First-principles data

- CaLaNO in #160: SCAN+rVV10 atomic volume 16 Å^3/atom
- CuNiGaAl in #99: SCAN formation enthalpy -0.4 eV per atom
- Cd<sub>2</sub>SiGePSbAs<sub>2</sub> in #1: DFT (r2SCAN) harmonic average of the effective mass of holes over crystal directions 0.119 m_e, maximum zone-centre phonon frequency ω<sub>max</sub> of the modelled cell 435.1 1/cm, mixing energy relative to Cd<sub>2</sub>Si<sub>2</sub>PSbAs<sub>2</sub> and Cd<sub>2</sub>Ge<sub>2</sub>PSbAs<sub>2</sub> in the C2 structure -0.419 meV/atom
- MgHg<sub>2</sub>ZnS<sub>4</sub> in #121: hybrid DFT (HSE06) volumetric mass density 5.469 g/cm3, mean nearest-neighbour (NN) spacing 2.423 Å, lattice parameter a 5.740 Å, lattice parameter c 11.41 Å, mean Mg-site bond distance (CN = 4) 2.462 Å
- BaCaAu2Ag2 in P-3m1: hybrid DFT (HSE06) bulk modulus 46 GPa
- SrCO<sub>3</sub> (strontium carbonate) in #160, +1.5% uniaxial strain parallel to [0001]: BEEF-vdW strain energy E<sub>s</sub> 0.233 meV/atom, uniaxial tensile stress (negative in compression) 0.628 GPa
- LiAlSiSe<sub>4</sub> in #82: DFT (r2SCAN) CBM effective mass 0.84 m_e
- SrMg2SbBi in P3m1: WC atomic volume 31 Å^3/atom
- ScCd<sub>3</sub>AlO<sub>6</sub> in #160: MACE-MPA-0 (machine-learned potential) bulk modulus 125 GPa
- Cs2PbClBr5 in I4mm: DFT (PBEsol) formation enthalpy -1.3 eV per atom
- EuP2O4I in P4/mmm, no. 123: DFT (r2SCAN) formation enthalpy -1.4 eV per atom
- Sr<sub>2</sub>PdZn in #160: MACE-MPA-0 (machine-learned potential) bulk modulus 23 GPa